Within hybrid DFT (HSE06), monoclinic Co8Ni3 (space group C2/m, #12) (remark: doubtful: the cells may be in different spin or electronic states, so their differences needn't come from the stated change) is found to have a maximum local spin moment of 1.967 Bohr magnetons. Within DFT-PBEsol, a neutral vacant aluminum site (site 2 of 2) in orthorhombic Ga4Al3P7 (space group Imm2, #44) (periodic cell with 28 atoms) (remark: doubtful: the moment doesn't fit the electron count, so bands are partly filled on this k-mesh) is found to have a net μ_spin per cell of 0.811 Bohr magnetons and a maximum local spin moment of 0.155 Bohr magnetons. Within BEEF-vdW, a neutral vacant carbon site (site 1 of 3) in rhombohedral TaNb4C5 (space group R-3m, #166) (periodic cell with 40 atoms) is found to have a DOS near EF (about ±0.4 eV) of 0.384 states/eV per atom. Within DFT (LDA), a (001)-oriented monoclinic MnAsSe surface (space group P2_1/c, #14) (10.7 Å slab) (remark: doubtful: it includes the strain energy of another functional's geometry) is found to have a surface energy σ of 1.01 J m⁻². Platinum at the zinc position in 2H-zinc monoselenide (site fraction 1/18) was studied in DFT (LDA), where its net μ_spin per cell equals 0.000 Bohr magnetons and its maximum local spin moment equals 0.000 Bohr magnetons. Within hybrid DFT (HSE06), a neutral O vacancy (site 2 of 7) in MgZn6O7 (space group Cm) (28-atom cell) is found to have an average outward breathing displacement of the defect's nearest neighbours of -0.109 Å and a largest host-atom relaxation distance of 0.219 Å. hexagonal BaCu2In (space group P6_3/mmc, #194) was studied in MACE-MPA-0 (machine-learned potential), where its enthalpy of formation equals -0.16 eV per atom. Arsenic at the phosphorus position in monoclinic SrSnP2O8 (space group C2/m, #12) (site fraction 1/6) was studied in hybrid DFT (HSE06), where its cell parameter a equals 8.210 Å, its unit-cell parameter b equals 5.285 Å, its cell length c equals 7.572 Å, its average of the 4 shortest interatomic distances from the doping site equals 1.680 Å and its relative change in volume per atom equals 1.375 %. rhombohedral Sc4Zn3Al (space group R-3m, #166) was studied in PET-OMAD-S (machine-learned potential), where its compression modulus equals 75 GPa. Within DFT (r2SCAN), a (11-20)-oriented trigonal Co2NiAl3 surface (space group P3m1, #156) (6.7 Å slab) (remark: doubtful) is found to have an E_vac − EF of 4.25 eV. Within DFT (r2SCAN), a neutral vacant zinc site (site 2 of 2) in monoclinic MgHg2Zn2Te5 (space group Cm, #8) (periodic cell with 30 atoms) is found to have an average outward breathing displacement of the defect's nearest neighbours of -0.099 Å and a largest host-atom relaxation distance of 0.324 Å. Within hybrid DFT (HSE06), neutral tantalum on the vanadium site (site 2 of 2) in monoclinic Ta2WV3C6 (space group C2/m, #12) (supercell size: 24 atoms, reference: pure elements) (remark: doubtful: it includes the strain energy of another functional's geometry) is found to have an E_f of -0.52 eV.